DFT results

ZnV2S6 in C2/m by optB88-vdW -> theoretical band gap 0.00 eV
monoclinic AlVSe4 in P2/m, #10, constrained to the AlTaSe4 lattice by rev-vdW-DF2 -> density of states within about 0.2 eV of the Fermi level 0.543 states/eV per atom, spin polarisation near the Fermi level 45.69 %, largest spin moment on one atom 0.595 μB
ScAuSnS3 in Cmcm by DFT (PBEsol) (remark: doubtful: the gap is so narrow that the bands may be inverted) -> hole mass (harmonic mean over directions) 0.371 m_e
trigonal GaAlPSb in P3m1, #156 by PET-MAD-S 1.6 (machine-learned potential) (remark: without LO-TO splitting) -> top optical phonon 414 cm⁻¹
rhombohedral zinc carbodiimide in R-3m, #166 by WC (remark: doubtful) -> hole mass (harmonic mean over directions) 0.879 m_e
Zr2BiN in P63/mmc by DFT-LDA -> density of states within about 0.2 eV of the Fermi level 0.466 states/eV per atom
MoPtAu in Cmmm, on the lattice of MoPdPt by HSE06 hybrid DFT -> theoretical band gap 0.00 eV
SnSb4Te7 in P-3m1 by vdW-DF2 -> volume 37.8 Å³ per atom
Cu5Al4 in I4/mmm, -1% uniaxial strain along [100] by EAM (force field) -> volume 12.6 Å³ per atom
trigonal La2Pd2ZnCd in P-3m1, #164 by MACE-MPA-0 (machine-learned potential) -> energy of formation -0.63 eV per atom
tetragonal Mn4Fe2GeSi in P-4m2, #115, -3.6% equibiaxial strain in (001), other strain components zero by DFT (PBEsol) -> density of states within about 0.2 eV of the Fermi level 0.391 states/eV per atom, spin polarisation near the Fermi level 53.31 %, largest spin moment on one atom 2.172 μB, energy relative to the unstrained cell 53.92 meV/atom, mean in-plane stress, positive in tension -23.93 GPa
Hf3ZrIn2C2 in P-3m1 by MS-PBEl -> density of states within about 0.4 eV of the Fermi level 0.289 states/eV per atom